Within r2SCAN, from the Fermi surface, the Mg-Ag compound Mg$_{3}$Ag in P6$_{3}$/mmc, no. 194 is found to have a mean plasma frequency of 7.01 eV.
Mo$_{2}$SbS$_{2}$ in P2$_{1}$/m, no. 11 was studied in r2SCAN, from the Fermi surface, where its mean plasma frequency equals 2.67 eV.